Computed values

PBE0 run on baddeleyite (zirconium oxide), (Si_Zr + Sc_Zr) complex (remark: some electrons of Sc_Zr–Si_Zr(-2) may be the host's own) finished: (−1/−2) double acceptor level above the valence band = 5.24 eV
HSE06 run on indium gallium zinc oxide (InGaZnO₄) (No. 10), (V_Zn + N_O) complex, ordered alloy (remark: the host may rearrange around N_O–v_Zn(+1); N_O–v_Zn can rearrange into a lower defect) finished: (+1/−2) transition level above the valence band = 2.24 eV, (+1/−2) transition level below the conduction band = 0.75 eV
DD-RSH-CAM run on thorium nitride iodide (ThNI) (No. 129), Thᵢ finished: (+4/+3) transition level above the valence band = 1.18 eV, (+4/+3) transition level below the conduction band = 3.11 eV, (+3/+1) transition level above the valence band = 2.27 eV, (+3/+1) transition level below the conduction band = 2.02 eV
r2SCAN with HSE06 band edges run on BaP₁₀ (No. 36), S_P, site 4a: 0 0.19 0.58 (remark: further charges may be stable) finished: (+1/−1) transition level above the valence band = 1.33 eV, (+1/−1) transition level below the conduction band = 0.62 eV